Q: What does r²SCAN give for Pd3InSn2 in P21/m?
A: The electrons per atom (filled shells, Pd 4d) is 9.3, the band centre from the Fermi level (filled shells, Pd 4d) is -3.48 eV, the electrons per atom (filled shells, In 5s) is 1.2, the band centre from the Fermi level (filled shells, In 5s) is -5.48 eV, the electrons per atom (filled shells, In 5p) is 1.9 and the band centre from the Fermi level (filled shells, In 5p) is -3.26 eV.

Q: What does r²SCAN give for Mn4VSc in R3m?
A: The electrons per atom (filled shells, Sc 3d) is 2.0, the band centre from the Fermi level (filled shells, Sc 3d) is -1.92 eV, the electrons per atom (filled shells, V 3d) is 3.9, the band centre from the Fermi level (filled shells, V 3d) is -1.64 eV, the electrons per atom (filled shells, Mn 3d) is 5.7 and the band centre from the Fermi level (filled shells, Mn 3d) is -2.98 eV.

Task: estimate the r²SCAN result for Sc4SiSb in C2/c.
Answer: electrons per atom (filled shells, Sc 3d) 1.9, band centre from the Fermi level (filled shells, Sc 3d) -1.50 eV, electrons per atom (filled shells, Si 3p) 3.2, band centre from the Fermi level (filled shells, Si 3p) -2.93 eV, electrons per atom (filled shells, Sb 5s) 1.6 and band centre from the Fermi level (filled shells, Sb 5s) -10.10 eV

Q: What does r2SCAN+rVV10 give for H10B2N2 in Pc?
A: The electrons per atom (filled shells, N 2p) is 4.2, the band centre from the valence band top (filled shells, N 2p) is -5.63 eV, the electrons per atom (filled shells, H 1s) is 0.7, the band centre from the valence band top (filled shells, H 1s) is -3.30 eV, the electrons per atom (filled shells, B 2p) is 2.3 and the band centre from the valence band top (filled shells, B 2p) is -1.63 eV.

Task: estimate the r²SCAN result for PdTi2S4 in C2/m.
Answer: electrons per atom (filled shells, Pd 4d) 9.0, band centre from the Fermi level (filled shells, Pd 4d) -2.94 eV, electrons per atom (filled shells, Ti 3d) 2.7, band centre from the Fermi level (filled shells, Ti 3d) -3.35 eV, electrons per atom (filled shells, S 3p) 4.6 and band centre from the Fermi level (filled shells, S 3p) -4.18 eV

Task: estimate the r²SCAN result for Ca2BiO2(AsO4) in Cmc21.
Answer: electrons per atom (filled shells, Bi 6s) 1.7, band centre from the valence band top (filled shells, Bi 6s) -7.80 eV, electrons per atom (filled shells, Bi 6p) 1.4, band centre from the valence band top (filled shells, Bi 6p) -3.03 eV, electrons per atom (filled shells, As 4s) 0.5 and band centre from the valence band top (filled shells, As 4s) -8.47 eV

Q: What does r²SCAN give for Rh3ZrMg2 in P-3m1?
A: The electrons per atom (filled shells, Zr 4d) is 2.9, the band centre from the Fermi level (filled shells, Zr 4d) is -3.01 eV, the electrons per atom (filled shells, Rh 4d) is 8.6 and the band centre from the Fermi level (filled shells, Rh 4d) is -2.44 eV.

Task: estimate the r²SCAN result for La2Ga4Al3 in Cmce.
Answer: electrons per atom (filled shells, La 5d) 2.3, band centre from the Fermi level (filled shells, La 5d) -2.27 eV, electrons per atom (filled shells, La 4f) 0.2, band centre from the Fermi level (filled shells, La 4f) -1.48 eV, electrons per atom (filled shells, Ga 4s) 1.1 and band centre from the Fermi level (filled shells, Ga 4s) -6.11 eV

Task: estimate the r2SCAN+rVV10 result for Rb6OBr4 in R-3c.
Answer: electrons per atom (filled shells, Rb 4p) 6.0, band centre from the valence band top (filled shells, Rb 4p) -11.26 eV, electrons per atom (filled shells, O 2p) 5.5, band centre from the valence band top (filled shells, O 2p) -0.06 eV, electrons per atom (filled shells, Br 4p) 5.8 and band centre from the valence band top (filled shells, Br 4p) -3.29 eV

Task: estimate the r²SCAN result for InPd2Si in P21/c.
Answer: electrons per atom (filled shells, Si 3p) 2.7 and band centre from the Fermi level (filled shells, Si 3p) -4.05 eV

Task: estimate the r²SCAN result for PdNiLaAs2 in P4/nmm.
Answer: electrons per atom (filled shells, La 5d) 2.2, electrons per atom (filled shells, La 4f) 0.2, band centre from the Fermi level (filled shells, La 4f) -2.10 eV, electrons per atom (filled shells, Ni 3d) 8.8, band centre from the Fermi level (filled shells, Ni 3d) -2.37 eV and electrons per atom (filled shells, Pd 4d) 9.3

Task: estimate the r²SCAN result for Zn5HfSc4 in P4/mmm.
Answer: electrons per atom (filled shells, Sc 3d) 2.1, band centre from the Fermi level (filled shells, Sc 3d) -1.59 eV, electrons per atom (filled shells, Hf 5d) 3.6, band centre from the Fermi level (filled shells, Hf 5d) -1.90 eV, electrons per atom (filled shells, Zn 3d) 9.9 and band centre from the Fermi level (filled shells, Zn 3d) -7.26 eV

Task: estimate the r²SCAN result for MnCuK2S4 in Fddd.
Answer: electrons per atom (filled shells, K 3p) 6.0, band centre from the valence band top (filled shells, K 3p) -13.65 eV, electrons per atom (filled shells, Cu 3d) 9.6, band centre from the valence band top (filled shells, Cu 3d) -2.41 eV, electrons per atom (filled shells, Mn 3d) 5.4 and band centre from the valence band top (filled shells, Mn 3d) -3.15 eV

Task: estimate the r²SCAN result for Zn4Ti3 in P63/m.
Answer: electrons per atom (filled shells, Ti 3d) 3.2, band centre from the Fermi level (filled shells, Ti 3d) -1.35 eV, electrons per atom (filled shells, Zn 3d) 9.9 and band centre from the Fermi level (filled shells, Zn 3d) -7.37 eV

Q: What does r²SCAN give for SnInSr2 in P4/mmm?
A: The electrons per atom (filled shells, In 5s) is 1.7, the band centre from the Fermi level (filled shells, In 5s) is -5.31 eV, the electrons per atom (filled shells, In 5p) is 2.5, the band centre from the Fermi level (filled shells, In 5p) is -1.43 eV, the electrons per atom (filled shells, Sn 5s) is 1.7 and the band centre from the Fermi level (filled shells, Sn 5s) is -7.06 eV.

Q: What does r²SCAN give for Ni9CrSi2 in P4/mmm?
A: The electrons per atom (filled shells, Cr 3d) is 5.1, the band centre from the Fermi level (filled shells, Cr 3d) is -2.56 eV, the electrons per atom (filled shells, Ni 3d) is 8.9, the band centre from the Fermi level (filled shells, Ni 3d) is -2.19 eV, the electrons per atom (filled shells, Si 3p) is 3.0 and the band centre from the Fermi level (filled shells, Si 3p) is -5.13 eV.